Calculated properties

r2SCAN gives the (310) surface of Sc5As2 (space group C2/c) a surface energy of 1.1 J/m2.

r2SCAN predicts that a (423̄)-oriented Mg₂CdZn₂Se₅ surface (space group C2) has a surface energy of 0.5 J/m2.

r2SCAN+rVV10 gives a (101̄1)-oriented Pb₂Se₃ surface (space group P3̄m1) a surface energy of 0.3 J/m2.

r2SCAN predicts that the (010) surface of CaGaO(BO3) (space group Ccc2) has a surface energy of 0.4 J/m2.

r2SCAN gives a (010)-oriented CsSb₂F₇ surface (space group C2/c) a surface energy of 0.1 J/m2.

r2SCAN gives a (201̄)-oriented InAlTe₃ surface (space group Cc) a surface energy of 0.4 J/m2.

r2SCAN gives the (21-1) surface of Bi3InTa4O16 (space group P2) (remark: perhaps lowered by a distortion) a surface energy of 0.9 J/m2.

r2SCAN+rVV10 predicts that the (10-17) surface of AgSb3 (space group R-3m) (remark: perhaps lowered by a distortion) has a surface energy of 0.6 J/m2.